Simulation summary

hydrogen-passivated silicon (110) surface, reaction GeH4(g) + H* → GeH3* + H2(g) (exchange with a surface group; the molecule's Ge atom gives one of its own H atoms to the leaving group, and takes the surface's) at a surface Si atom, 1.25 nm² cell / rev-vdW-DF2//r²SCAN+rVV10 (remark: not checked against measurements) / adsorption energy before reaction (negative if bound) -0.15 eV / reaction energy (from the separated reactants to the separated products) -0.25 eV / reaction energy (from the separated reactants to the adsorbed products, before desorption) -0.29 eV / desorption energy of the gaseous product 0.05 eV
α-cristobalite SiO₂(101) terminated by 4.9 non-geminal single silanol groups per nm², reaction O-Hf(NEtMe)3* + H2Se → O-Hf(NEtMe)2(SeH)* + HNEtMe (co-reactant's ligand exchange; following O-H* + Hf(NEtMe)4 → O-Hf(NEtMe)3* + HNEtMe; the grafted Hf is bonded to one O and one OH of the surface), 1.63 nm² cell / r²SCAN+rVV10 (remark: not checked against measurements) / adsorption energy before reaction (negative if bound) -0.46 eV / reaction energy (from the separated reactants to the separated products, at the best site found) -0.56 eV